DFT results

Ga4NAs2P (P3m1, No. 156) by PET-MAD-S 1.6 (machine-learned potential) (remark: without LO-TO splitting) -> maximum zone-center phonon frequency (no LO-TO splitting) 597 1/cm
ZnBaOSe (P3m1, No. 156) by DFT-r2SCAN (remark: without LO-TO splitting) -> maximum zone-center phonon frequency (no LO-TO splitting) 530 1/cm
Mo4W2TaTi (P4/mmm, No. 123) by EAM (force field) (remark: without LO-TO splitting) -> maximum zone-center phonon frequency (no LO-TO splitting) 287 1/cm
HgZnZr2Sc8 (I4/mmm, No. 139), +1% uniaxial strain parallel to [110] by PET-OMAD-S (machine-learned potential) (remark: without LO-TO splitting) -> maximum zone-center phonon frequency (no LO-TO splitting) 207 1/cm
PbSe2 (Pa-3, No. 205), biaxially strained by +1.2% in the (111) plane by GFN1-xTB (tight binding) (remark: without LO-TO splitting) -> maximum zone-center phonon frequency (no LO-TO splitting) 295 1/cm
SnAg2BaO4 (I222, No. 23) by SevenNet-0 (machine-learned potential) (remark: without LO-TO splitting) -> maximum zone-center phonon frequency (no LO-TO splitting) 535 1/cm
Ti2Na2O5 (C2/m, No. 12) by DFT-PBEsol (remark: without LO-TO splitting) -> maximum zone-center phonon frequency (no LO-TO splitting) 899 1/cm
Cd4MgSe2Te3 (R3m, No. 160), pressurized to 4 GPa by DFT-r2SCAN (remark: without LO-TO splitting) -> maximum zone-center phonon frequency (no LO-TO splitting) 303 1/cm
RbScTe2 (P63/mmc), -0.8% biaxial strain in the (0001) plane by DFT-PBEsol (remark: without LO-TO splitting) -> maximum zone-center phonon frequency (no LO-TO splitting) 248 1/cm
AlBN2 (Pm), +2% uniaxial strain along [100], other dimensions held by r²SCAN+rVV10 (remark: without LO-TO splitting) -> maximum zone-center phonon frequency (no LO-TO splitting) 1412 1/cm
ScSiTe3 (P-31m) by HSE06+D3(BJ) (remark: without LO-TO splitting) -> maximum zone-center phonon frequency (no LO-TO splitting) 540 1/cm
AgLiB2Se4 (I-4, No. 82) by DFT-HSE06 (remark: without LO-TO splitting) -> maximum zone-center phonon frequency (no LO-TO splitting) 615 1/cm